{"compound": "diffusion of O along the Σ9 (221)[1-10] symmetric tilt grain boundary of fcc Ag", "method": "RPBE", "remark": "the same calculation in r2SCAN missed its lab check", "migration barrier of the interstitial O (along [1-10]) [eV]": 0.12, "migration barrier of the interstitial O (along [11-4]) [eV]": 0.72}
{"compound": "WSi2", "space_group": "I4/mmm", "system": "unsupported 1.14-nm-thick nanosheet with (110) faces, made, 5 atomic layers, with 5.6 Cl atoms/nm² adsorbed in an ordered layer on the top face, 300 K, current along [1-10]", "method": "r2SCAN", "remark": "not checked against measurements", "ballistic conductance per width [G₀/nm]": 6.06, "ballistic conductance per cross-sectional area [×10¹⁵ S/m²]": 0.413, "ratio to the bulk's ballistic conductance per area": 3.15, "ratio to the bulk's conductivity (at the same constant relaxation time)": 1.63, "ratio to the clean film's ballistic conductance (along the same crystal direction)": 0.986}
{"compound": "an extra Mo atom in amorphous ZrSiO4", "system": "charge 0, mean over cells' lowest sites", "method": "PBEsol on r2SCAN geometries", "remark": "not checked against measurements; a learned potential made the glass", "solution energy (against bulk Mo) [eV]": 3.70, "solution energy (against a free Mo atom) [eV]": -3.42}
{"compound": "initially bare GaN(10-10), after replacing 2 N by 3 O at 4.1 places per nm²", "system": "0.99 nm² cell", "method": "r2SCAN+rVV10", "remark": "from a provisional projection", "mean ICOHP of the intact back bonds to N before the modification (surface Ga bonded to 2 O of the added atoms) [eV]": -5.70, "mean ICOHP of the intact back bonds to N after the modification (surface Ga bonded to 2 O of the added atoms) [eV]": -6.12}
{"compound": "SiHMe3 adsorbed on fluorinated anatase TiO2(101), with 5.2 terminal F and 5.2 bridging F per nm²", "system": "coverage 0.86 per nm², intact", "method": "HSE06-D3//r2SCAN+rVV10", "remark": "not checked against measurements; at best metastable, as a reacted form is lower in r2SCAN+rVV10", "adsorption energy (negative if bound) [eV]": -0.48}
{"compound": "Ru", "space_group": "P63/mmc", "system": "ordered substitutional alloy with Zn occupying 1/16 of the Ru sites, neutral Ru15Zn cell of symmetry P-6m2, in tension along [0001], other stresses relaxed", "method": "PBEsol", "true tensile stress (at 1% tensile strain) [GPa]": 5.02, "true tensile stress (at 2.5% tensile strain) [GPa]": 11.9, "true tensile stress (at 5% tensile strain) [GPa]": 21.8, "true tensile stress (at 7.5% tensile strain) [GPa]": 29.4, "true tensile stress (at 10% tensile strain) [GPa]": 33.0, "true tensile stress (at 12.5% tensile strain) [GPa]": 34.1}
{"compound": "hexagonal La2O3", "system": "pair made of Hf replacing La and Zr replacing La, in its lowest form at each charge", "method": "r2SCAN", "remark": "the supercell may bias an open shell's anisotropy; not checked against measurements", "lowest principal value of the elastic dipole (positive if it expands the crystal) (charge -1, Fermi level at the valence band top) [eV]": -15.8, "middle principal value of the elastic dipole (positive if it expands the crystal) (charge -1, Fermi level at the valence band top) [eV]": -5.5, "highest principal value of the elastic dipole (positive if it expands the crystal) (charge -1, Fermi level at the valence band top) [eV]": -4.4}
{"compound": "the aqueous cleavage of the Si-Si bond of Si(SiH3)(OH)2-SiH3 (a cluster model of silicon) by F⁻", "system": "1 further explicit water, etchant at 1 mol/L, associative path", "method": "r2SCAN-D4/SMD//B3LYP-D4", "remark": "this method missed its lab check; with so few waters the separated reactants lie too high, so the etchant seems too reactive", "Gibbs energy of the product complex relative to the separated reactants (25 °C) [kJ/mol]": -116.0}
{"compound": "a-InGaZnO (In:Ga:Zn = 2:1:2)", "system": "O atom (bonded to 3 In and 1 Zn; 3.00 Å from the defect) at an O vacancy with one H 2.2 Å away (charge -1; as H on metal; the missing O was bonded to 1 In and 3 Zn; the metals nearest to the vacant site are Zn at 1.5 Å, In at 1.9 Å, Zn at 2.4 Å, Zn at 2.5 Å and Zn at 3.7 Å)", "method": "r2SCAN", "remark": "such values missed their lab check; a learned potential made the glass; metals trap two of the electrons, and in HSE06 such forms are almost never as stable as charge +1", "quadrupole coupling C_Q of ¹⁷O [MHz]": 1.41, "field-gradient asymmetry η": 0.70}
{"compound": "Si(100)-2×1 saturated with one OH and one H per dimer (OH groups aligned on one side of the row)", "system": "band of the symmetric Hf-O stretch of O bonded to Hf and Si (mixed with the Si-O stretch of O bonded to Hf and Si; one mode per cell) at the reacting site after the step O-H* + O-HfCl3* → (O)2HfCl2* + HCl (earlier: HfCl4 binds at O-H and loses Cl as HCl), 1.2 nm² cell", "method": "r2SCAN+rVV10", "remark": "the product may have lower forms", "harmonic wavenumber [cm-1]": 531, "harmonic wavenumber with D in place of H [cm-1]": 541}
{"compound": "O vacancy near the interface of monoclinic ZrO2 with its (001) face on amorphous SiO2", "system": "1.8 Å into the monoclinic ZrO2 from interface 2, at a site bonded to 3 Zr", "method": "HSE06", "remark": "one site in one model; this method missed its lab check", "isotropic Zr-91 hyperfine coupling of the atom with the most spin (charge state -1) [MHz]": 11.6}
{"compound": "β-Si3N4(0001) (NH2: 6.0 nm⁻², NH: 6.0 nm⁻²)", "system": "band of the Si-N stretch of NH bonded to Mo and Si (mixed with the Si-N stretch of NH2 bonded to Si; Mo-N stretch of NH bonded to Mo and Si; one mode per cell) at the reacting site after the step N-H* + Mo(NtBu)2(NMe2)2 → N-Mo(NtBu)2(NMe2)* + HNMe2, 1.5 nm² cell", "method": "r2SCAN+rVV10", "remark": "the product may have lower forms", "mean length of the stretching bonds [Å]": 1.730, "Cartesian force constant between the bond's two atoms (along the bond) [eV/Å²]": 16.9, "share of the named motion in the band [%]": 50}
{"compound": "Ge vacancy near the SiO2/Si0.75Ge0.25(110) interface (Si0.75Ge0.25 strained to Si)", "system": "2.8 Å into the Si0.75Ge0.25 from interface 1, at a site bonded to 4 Si", "method": "TASK", "remark": "one site in one model; one charge is only metastable; the defect moves or rebonds away from this site; includes a wider rearrangement of the stack; not converged with the cell's size; the same calculation in HSE06 missed its lab check", "transition level above valence band of Si0.75Ge0.25 (+2/0) [eV]": -0.47}
{"compound": "beta-Ga2O3", "system": "Ti replacing Ga, on the Ga site with 6 O neighbours at a mean 2.00 Å, net spin 0 μB at charge +1 and 1 μB at charge 0", "method": "HSE06 + one-dimensional multiphonon theory", "remark": "other routes probably dominate; such values missed their lab check badly, and real capture can be far faster", "direct multiphonon capture cross-section at 300 K (electron capture at charge +1) [cm²]": 1.1e-15, "direct multiphonon capture cross-section at 150 K (electron capture at charge +1) [cm²]": 2.1e-15, "direct multiphonon capture cross-section at 450 K (electron capture at charge +1) [cm²]": 8.2e-16, "direct multiphonon capture coefficient at 300 K (electron capture at charge +1) [cm³/s]": 2.6e-08, "activation energy of the capture cross-section near 300 K (electron capture at charge +1) [eV]": -0.02}
{"compound": "am-Ta2O5 with a surface OH concentration of 4.7 per nm²", "system": "Si atom (in C3H9Si; bonded to 3 C, and to O of the surface) of reacted SiMe3Cl (split into C3H9Si (on O) and Cl (with no bond to the surface)), coverage 0.79 per nm²", "method": "r2SCAN+rVV10", "remark": "one small patch, and a learned potential made the glass; the surface is metastable, as it has a lower form; other products may be lower", "shortest bond length Si-C [Å]": 1.85, "longest bond length Si-C [Å]": 1.86, "bond length Si-O (to the surface) [Å]": 1.70, "height above the adsorbate-free surface's top heavy atom [Å]": -0.6}
{"compound": "the first transition state in the aqueous cleavage of the Si-C bond of Si(OH)F2-CH2SiH3 (a cluster model of SiC or SiCO) by water (helped by NH3)", "system": "3 further explicit waters, etchant at 1 mol/L, associative path; at this point: Si-O forms and H transfer", "method": "B3LYP-D4/C-PCM", "Si-C distance (bond to the leaving group) [Å]": 1.850, "magnitude of the imaginary frequency [cm-1]": 103, "Si-O distance (forming bond) [Å]": 2.190, "angle between the forming bond and the bond to the leaving group [degrees]": 86}
{"compound": "the aqueous cleavage of the Si-O bond of Si(CH3)2(OH)-OSi(OH)3 (a cluster model of a low-k organosilicate) by HF2⁻", "system": "3 further explicit waters, etchant at 1 mol/L, associative path", "method": "ωB97M-V/SMD//B3LYP-D4", "remark": "this method missed its lab check", "Gibbs energy of the reactant complex relative to the separated reactants (25 °C) [kJ/mol]": 1.5, "Gibbs energy of the first transition state relative to the separated reactants (Si-F forms, 25 °C) [kJ/mol]": 62.1, "Gibbs energy of the intermediate relative to the separated reactants (adduct, 25 °C) [kJ/mol]": 51.7, "Gibbs energy of the product complex relative to the separated reactants (25 °C) [kJ/mol]": 6.2}
{"compound": "tetragonal SrTiO3", "space_group": "I4/mcm", "system": "Ag on Ti's site, net spin 1 μB at charge 0 and 2 μB at charge -1", "method": "HISS", "remark": "one charge is never the lowest (negative U); depends on the cell's size; may include a distortion of the host itself; such values missed their lab check", "emission width at 0 K (electron capture at charge 0) [eV]": 0.65}
{"compound": "amorphous In-Ga-Zn oxide (In:Ga:Zn = 2:3:1)", "system": "O atom (bonded to 1 In, 1 Ga and 1 Zn; 3.76 Å from the defect) at interstitial H (charge -1; as a hydroxyl; nearest metals Ga at 2.5 Å, In at 2.6 Å, In at 2.7 Å, In at 3.0 Å and In at 3.2 Å)", "method": "LAK on r2SCAN geometries", "remark": "such values missed their lab check; a learned potential made the glass; it may ionize in a larger cell; metals trap two of the electrons, and in HSE06 such forms are almost never as stable as charge +1", "quadrupole coupling C_Q of ¹⁷O [MHz]": 3.45}
{"compound": "amorphous ternary oxide containing gallium and zinc in a mole ratio of 2 to 1", "system": "Zn atom (bonded to 4 O; 2.96 Å from the defect) at interstitial H (charge -1; as H on metal; nearest metals Ga at 1.6 Å, Zn at 2.5 Å, Zn at 3.0 Å, Zn at 3.1 Å and Zn at 3.2 Å)", "method": "r2SCAN", "remark": "not checked against measurements; a learned potential made the glass; usually not the lowest form at this charge; without the cell's charged background, about 0.2 eV higher per unit of positive charge; with the core hole its sign may differ", "initial-state Zn 1s binding-energy shift (relative to its element's mean in the defect-free film) [eV]": 0.57, "initial-state Zn 1s binding-energy shift (relative to the same atom without the defect) [eV]": 0.35}
{"compound": "amorphous SiO2 with 4.1 OH per nm²", "system": "C atom (in a molecule with no bond to the surface; bonded to 2 H, N and C; one of 2 alike) of intact adsorbed HNEt2, coverage 0.69 per nm²", "method": "r2SCAN+rVV10", "remark": "one small patch, and a learned potential made the glass; the surface is metastable, as it has a lower form; at best metastable, as a reacted form is lower", "bond length C-H [Å]": 1.09, "bond length C-N [Å]": 1.48, "bond length C-C [Å]": 1.52, "height above the adsorbate-free surface's top heavy atom [Å]": -0.5}
{"compound": "AlBr adsorbed on Al-terminated D023-ZrAl3(110)", "method": "rev-vdW-DF2", "remark": "some starts fell apart, so it may be short-lived", "zero-point energy change on adsorption [eV]": 0.04, "net Bader charge on the adsorbate [e]": -0.21, "work function change on adsorption (one adsorbate per 1.47 nm²) [eV]": 0.31, "highest harmonic wavenumber of the adsorbate [cm-1]": 416}
{"compound": "PbTiO3(001) thin-film capacitor (polar tetragonal P4mm phase) with VN(001) electrodes at zero bias (short circuit)", "system": "16 cation planes thick, ending in TiO2 below and PbO above, rock-salt VN strained to fit the film, abrupt single-domain model, polarized toward the top interface", "method": "PBEsol with a finer k-mesh on r2SCAN+rVV10 geometries", "remark": "the same calculation in HSE06 missed its lab check; the electrode is strained by up to 5.3%; sensitive to spin; carriers spilled into the film in r2SCAN+rVV10, so barriers and fields reflect a pinned band edge, not the interface; electrons in the film probably pin an interface's barrier", "electron barrier (interface that the polarization points away from) [eV]": 0.10, "electron barrier (interface that the polarization points toward) [eV]": -0.07, "hole barrier (interface that the polarization points away from) [eV]": 1.59, "hole barrier (interface that the polarization points toward) [eV]": 1.76}
{"compound": "wurtzite GaN with 12.5% Li and 25% Zr on the cation sublattice", "system": "stress-free, one quasi-random Ga30Zr12Li6N48 cell, uniform polarization reversal through the layered hexagonal structure", "method": "PBEsol", "remark": "not checked against measurements", "switching barrier [meV per formula unit]": 130.1, "energy of the reversed state relative to the start, with the dopants left in place [meV per formula unit]": -2.0, "spontaneous polarization (half the charge switched along c) [μC/cm²]": 107.4}
{"compound": "Nb2N", "space_group": "P-31m", "system": "Mn replacing Nb", "method": "RPBE on r2SCAN geometries", "remark": "not checked against measurements", "solution energy (against bulk Mn and bulk Nb) [eV]": 1.45}
{"compound": "4-layer GaSe with AbbA CaaC AbbA BccB stacking", "system": "sites lettered from the bottom, anions in capitals", "method": "r2SCAN+rVV10", "spacing between the facing atomic planes of layers 1 and 2 (from the bottom) [Å]": 3.309, "spacing between the facing atomic planes of layers 2 and 3 (from the bottom) [Å]": 3.304, "spacing between the facing atomic planes of layers 3 and 4 (from the bottom) [Å]": 3.308}
{"compound": "monolayer PtS2 on a polar monolayer of CuBiP2S6", "system": "√3×√3 on 1×1 cells, rotated by 30°, the polar layer strained to fit, the polar layer's dipole away from PtS2, which lies on its side without the Cu", "method": "rev-vdW-DF2", "remark": "not checked against measurements", "conduction band edge of PtS2 relative to the vacuum below the polar layer [eV]": -4.333}
{"compound": "baddeleyite (ZrO2)", "system": "pair made of Ge replacing Zr and Nb replacing Zr, charge -2, spin 1/2, about C1 symmetry, nucleus: Nb with 7 O at 2.00 to 2.28 Å, part of the defect and with the most spin", "method": "PBEsol on HSE06 geometries", "remark": "transition-metal guests' couplings missed their lab check; much of the isotropic part may be the PAW potential's error; the PAW potential put a test molecule's isotropic part far off; the orbital term is left out, and may be large", "isotropic ⁹³Nb hyperfine coupling a [MHz]": -135}
{"compound": "Rh(111) (clean)", "system": "band of the bend of SiH bonded to three Rh (2 modes per cell) at the reacting site after the step SiH2Cl* → SiH2* + Cl* (earlier: SiH2Cl2 dissociates at its bond to Cl), 1.0 nm² cell", "method": "PBEsol", "remark": "not checked against measurements; the product may have lower forms", "infrared intensity (per cell, field normal to the surface) [km/mol]": 0.4}
{"compound": "bare Pd(111)", "system": "ordered monolayer of the amine C6H7N (R-NH2 → RNH2*, R = phenyl), 4.36 molecules per nm², 2 per cell", "method": "optB88-vdW on rev-vdW-DF2 geometries", "remark": "not checked against measurements; r2SCAN+rVV10's magnetism here may be an artefact; not every molecule is bonded to the surface", "reaction energy per molecule (from the uncoated surface and the gas, negative if favourable) [eV]": -1.26}
{"compound": "bare NiAl(110)", "system": "ordered monolayer of the sulfonic acid C8H18O3S (R-SO3H → RSO3* + ½ H2, R = octyl), 4.33 molecules per nm², 1 per cell", "method": "r2SCAN+rVV10 on rev-vdW-DF2 geometries", "remark": "this kind of calculation missed its lab check; such changes were mostly too negative", "change in work function on coating [eV]": -1.52}
{"compound": "amorphous ternary oxide containing gallium and zinc in a mole ratio of 5 to 1", "system": "O atom (neighbours Ga at 1.80 Å (which has 4 O), Ga at 1.86 Å (6 O), Ga at 2.33 Å (5 O); 3.69 Å from the defect) at an O vacancy (charge 0; the missing O was bonded to 3 Ga; nearest metals Ga at 1.3 Å, Ga at 1.4 Å, Ga at 3.0 Å, Ga at 3.2 Å and Ga at 3.5 Å)", "method": "r2SCAN with a full core hole", "remark": "such values missed their lab check; a learned potential made the glass; includes a lasting rearrangement of the glass", "shift of the onset of the O K-edge absorption (relative to the same atom without the defect) [eV]": -0.41, "shift of the centroid of the O K-edge absorption (relative to the same atom without the defect) [eV]": -0.04}